* BeSb2F12 (space group P1): r²SCAN+rVV10 exfoliation energy 16.6 meV/Å², energy of exfoliation 26 meV/atom, work function difference ΔΦ between the two faces of the monolayer 0.16 eV
* InAu2Zr2 (space group P4/mbm), (100) face, terminated by In over Au and, on the other side, terminated by Au over Zr: r²SCAN average surface energy 1.53 J/m^2, mean tensile surface stress averaged over in-plane directions 3.0 N/m
* CuAu-ordered Ga0.5Al0.5N (space group P-4m2), N_Al: r²SCAN with HSE06 band edges (-1/-2) double acceptor level above the valence band 4.03 eV, (-1/-2) double acceptor level below the conduction band 0.14 eV
* zinc-blende Si0.5Ge0.5, Sb_Si-F_i pair, chemically ordered alloy: HSE06 (remark: F_i(+1) can rearrange into a lower defect; F_i can rearrange into a lower defect) binding energy of the complex (Fermi level at the valence band maximum, > 0 is attractive) -0.35 eV
* scheelite-type potassium pertechnetate (space group I4_1/a), Mo_Tc, in the growth regime where the defect forms most readily: r²SCAN with HSE06 band edges (remark: further charges may be stable) E_form (EF at midgap) 1.54 eV
* ceria (cerium(IV) oxide), Zn_i: HSE06 (remark: further charges may be stable) (+2/+1) double donor level above the valence band 3.00 eV, (+2/+1) double donor level below the conduction band 0.52 eV
* Sr2TiO(PO4)2 (space group Cc), Ti vacancy: r²SCAN with HSE06 band edges number of unpaired spins in charge state -4 0.00
* silver vanadium phosphorus oxide (space group C2/m), (201) face, terminated by 2 Ag over O: r²SCAN azimuthally averaged tensile surface stress 0.4 N/m